Simulation summary

* B2Ti (P6/mmm, no. 191), interstitial H (H(i)) diffusion: r2SCAN+rVV10 on rescaled r2SCAN geometries (remark: not checked against measurements) migration energy E_m within the (001) plane excluding ZPE 0.53 eV, migration energy E_m within the (001) plane including r2SCAN ZPE 0.51 eV
* Ru (P63/mmc, no. 194), interstitial Br (Br(i)) diffusion: RPBE on rescaled r2SCAN geometries (remark: not checked against measurements; the small cell strains the interstitial, raising its energy; the small cell strains the saddle, raising its energy) migration energy E_m within the (001) plane excluding ZPE 0.60 eV, migration energy E_m within the (001) plane including r2SCAN ZPE 0.59 eV